Crystal, Theory, Remark, Thermodynamic threshold energy at 0 K [eV]
gas-phase reaction e + SbFBr → SbBr + F⁺ + 2e, CCSD(T)//ωB97X-D3(BJ), not checked against measurements, 21.63